First-principles data

| Crystal | Symmetry | System | Method | Remark | Result | measured |
|---|---|---|---|---|---|---|
| trigonal LiInTe<sub>2</sub> | P3m1 | (0001) plane strained biaxially by +0.75% | LAK | - | calculated E<sub>g</sub> (direct) 0.320 eV | unstrained LiInTe2 (tetragonal, I-42d): band gap = 1.5 eV (direct) |
| cubic Ru<sub>2</sub>FeBi | Fm-3m | - | DFT-r2SCAN | - | average DOS within approximately ±0.2 eV of the Fermi level 0.465 states/eV per atom; mean Fermi speed 3.082 10⁵ m/s; spin polarisation of the electronic states near the Fermi level -14.33 %; maximum spin magnetic moment on a single atom 3.370 μ_B | - |
| rhombohedral In<sub>4</sub>NPAs<sub>2</sub> | R3m | uniaxial strain ∥ [0001]: -1.5% | DFT-PBE | - | average strain perpendicular to the loading direction 0.410 % | - |
| orthorhombic Pb<sub>4</sub>SSe<sub>3</sub> | Pmm2 | - | DFT-PBE | doubtful: the gap is so narrow that the bands may be inverted | CBM effective mass 0.13 m0 | - |
| monoclinic Ta<sub>3</sub>Co<sub>8</sub>Al | C2/m | - | PET-OMat-S (machine-learned potential) | - | lowest optical phonon frequency at Γ (imaginary shown as negative) 76.00 cm-1 | - |
| AgLi2F3 | Immm | at 4.5 GPa | PBE+D3(BJ) | - | reciprocal of the direction-averaged inverse hole effective mass 1.371 m0 | - |
| TlGaSeTe | C2 | - | revPBE | - | calculated E<sub>g</sub> (direct) 0.544 eV | - |
| tetragonal PdS | - | - | DFT-r2SCAN | - | G<sub>H</sub> 35.68 GPa; VRH Young's modulus 97.79 GPa; elastic stiffness c11 179.6 GPa; elastic stiffness c12 98.04 GPa; elastic stiffness c13 93.30 GPa | - |